Simulation summary

orthorhombic lanthanum tantalum nitride (LaTa$_2$N$_4$) (space group Cmcm), neutral N vacancy (next to 2 Ta), 42-atom supercell / optPBE-vdW / density of states within about 0.4 eV of the Fermi level 0.233 states/eV per atom
orthorhombic Ga$_3$AlNP$_3$ (space group Pmm2), In substituting for Ga (site 3 of 3), 1 in every 12 substituted / DFT-r2SCAN / substitution energy 0.73 eV
tetragonal intermetallic La$_2$Rh$_4$InSn$_3$ (space group P$\bar{4}$m2), neutral In on the Sn site (5-fold site), 30-atom supercell, referenced to the pure elements / PET-MAD-S 1.6 (machine-learned potential) / formation energy 0.63 eV
tetragonal digallium pentatelluride (Ga$_2$Te$_5$) (space group I4/m), Pb substituting for Ga, 1 in every 16 substituted / DFT-r2SCAN / net spin moment of the cell 1 μB / largest spin moment on one atom 0.117 μB